Cs2DyCl5 in Pnma by r²SCAN+rVV10 shifted to the HSE06 gap => refractive index at long wavelengths 1.69, electronic permittivity 2.85, refractive index at 589 nm 1.71, birefringence at long wavelengths 0.006, birefringence at 589 nm 0.007, Abbe number 44
tetragonal K7O2Br3 in I4/mmm by r²SCAN+rVV10 shifted to the HSE06 gap => refractive index at long wavelengths 1.62, electronic permittivity 2.64, refractive index at 589 nm 1.69, birefringence at long wavelengths 0.013, birefringence at 589 nm 0.004, onset of direct absorption at 1 per μm 2.35 eV
GeI2 in R-3m by r²SCAN+rVV10 shifted to the HSE06 gap => refractive index at long wavelengths 2.77, electronic permittivity 7.65, refractive index at 589 nm 3.08, birefringence at long wavelengths 0.136, birefringence at 589 nm 0.221, onset of direct absorption at 1 per μm 2.81 eV
monoclinic C7H14O6 in C2 by r²SCAN+rVV10 shifted to the HSE06 gap => refractive index at long wavelengths 1.57, electronic permittivity 2.47, refractive index at 589 nm 1.58, birefringence at long wavelengths 0.030, birefringence at 589 nm 0.031, Abbe number 79